Calculated properties

Formula	System	Theory	Remark	Total energy with respect to the rutile phase [meV per formula unit]
α-PbO2-type TiO2 with 3 Te for Ti in 8 formula units	one quasi-random cell, stress-free	HSE06 on r²SCAN+rVV10 geometries	the same calculation in r2SCAN+rVV10 missed its lab check; the α-PbO2-type cell is partly reconstructed; these methods wrongly put other TiO2 phases below rutile; the α-PbO2-type cell's phonons weren't tested	-47.7
anatase TiO2 with 2 La for Ti and 1 Mo for Ti in 8 formula units	lowest arrangement found, stress-free	HSE06 on r²SCAN+rVV10 geometries	the same calculation in r2SCAN+rVV10 missed its lab check; the rutile cell is partly reconstructed; the anatase cell is probably only metastable; the anatase cell is partly reconstructed; these methods wrongly put other TiO2 phases below rutile	-155.1
α-PbO2-type TiO2 with 4 Al for Ti and 2 O vacancies in 12 formula units	single quasirandom configuration, fully relaxed at zero pressure	r²SCAN+rVV10	this method missed its lab check; the α-PbO2-type cell is partly reconstructed; these methods wrongly put other TiO2 phases below rutile; the α-PbO2-type cell's phonons weren't tested	-19.1
α-PbO2-type TiO2 with 1 Ca for Ti and 1 O vacancy in 12 formula units	lowest arrangement found, stress-free	r²SCAN+rVV10	this method missed its lab check; the rutile cell is partly reconstructed; the rutile cell can't hold a distortion that may lower it; the α-PbO2-type cell is partly reconstructed; these methods wrongly put other TiO2 phases below rutile; the α-PbO2-type cell's phonons weren't tested	-47.2